| compound | symmetry | functional | result |
|---|---|---|---|
| Rh2Be | I4/mmm | phonons alone in r2SCAN, at 300 K | electron mean free path λ at 300 K (r2SCAN) 3.8 nm |
| Y3Pt4 intermetallic | R-3 | r2SCAN, from the Fermi surface | direction-averaged plasma frequency 2.85 eV |
| O6 Te1 W1 | P312 | r²SCAN | volume 11.3 A^3/atom |
| Ni4Zn3Ge (nickel zinc germanide) | Im-3m | r²SCAN | volume 11.7 A^3/atom |